LuCdGe (P63mc) was studied in DFT (PBE), where its calculated energy band gap equals 0.00 eV.
Within DFT-LDA, a 2D slab of MoS2 (in-plane uniaxial ε = -0.8%, ⊥ shortest lattice translation) is found to have a calculated energy band gap of 1.91 eV.